Calculated properties

[RPBE on r2SCAN geometries] tantalum mononitride (TaN) (space group P-62m, #189), Co diffusion via vacancies, on the Ta sublattice, in a pair with one Ta vacancy (remark: the same calculation in r2SCAN missed its lab check; may not be converged with the cell's size; a lower path may be missing): extrinsic diffusion activation energy (fixed vacancy concentration) = 3.32 eV
[PBEsol on HSE06 geometries] m-hafnium dioxide, Sc_Hf-H_i associate, charge -1, spin 1/2, about C1 symmetry, nucleus: Hf with 7 O at 2.04 to 2.26 Å, 5.79 Å from the atom with the most spin (remark: this charge is never the stable one): Voronoi spin population of the atom = 0.015 electrons